r2SCAN+rVV10 gives Sm2Te2S (Cmcm) an E(VB) − E(VB−1) of 0.47 eV.
r²SCAN predicts that orthorhombic MgGa4S7 (Pmn21) has an E(VB) − E(VB−1) of 0.00 eV.
r2SCAN+rVV10 predicts that CsKCl2 (R-3m) has an E(VB) − E(VB−1) of 0.00 eV.
r2SCAN+rVV10 predicts that trigonal La2GeAt2 (P-3m1) has an E(VB) − E(VB−1) of 0.00 eV.
r²SCAN predicts that cubic Rb2LiYF6 (Fm-3m) has an E(VB) − E(VB−1) of 0.00 eV.
r²SCAN predicts that Li2MgH4 (Pbam) has an E(VB) − E(VB−1) of 0.27 eV.
r2SCAN+rVV10 gives Tl3Mg2Cl7 (Cmmm) an E(VB) − E(VB−1) of 0.21 eV.
r²SCAN predicts that Ag2TeSeS2 (Cc) has an E(VB) − E(VB−1) of 0.18 eV.
r2SCAN+rVV10 gives RbK2OBr (P4/mmm) an E(VB) − E(VB−1) of 0.08 eV.
r2SCAN+rVV10 predicts that tetragonal GaPSe4 (P-42c) has an E(VB) − E(VB−1) of 0.50 eV.
r²SCAN gives cubic NaBrO3 (P213) an E(VB) − E(VB−1) of 0.00 eV.
r2SCAN+rVV10 predicts that monoclinic C12H9CoO4 (C2/c) has an E(VB) − E(VB−1) of 0.00 eV.